{"formula": "MoRh2Cu", "sg": "I4/mmm", "xc": "MACE-MPA-0 (machine-learned potential)", "remark": "without LO-TO splitting", "top zone-centre optical mode [1/cm]": 208}
{"formula": "In6Al2P5As3", "sg": "Cm", "xc": "PET-OMat-S (machine-learned potential)", "remark": "without LO-TO splitting", "top zone-centre optical mode [1/cm]": 390}
{"formula": "In5PSb4", "sg": "I-4", "xc": "DFT-PBEsol", "remark": "without LO-TO splitting", "top zone-centre optical mode [1/cm]": 294}
{"formula": "PbGe3", "sg": "R-3m", "xc": "DFT-r2SCAN", "remark": "without LO-TO splitting", "top zone-centre optical mode [1/cm]": 262}